Simulation summary

Cs2GeCS (space group P-6m2), (11-20) surface, 5.3 Å film by PBE+D3(BJ) → work function 3.62 eV